- Ti4CN3 [C2/m], -0.8% uniaxial strain along [100]: GFN1-xTB (tight binding) strain energy 0.419 meV atom⁻¹, tension-positive uniaxial stress -2.393 GPa
- Ge6TeSe5 [Cm, no. 8], +2.4% axial strain along [001] at fixed cross-section: MACE-MPA-0 (machine-learned potential) strain energy 2.931 meV atom⁻¹, tension-positive uniaxial stress 1.075 GPa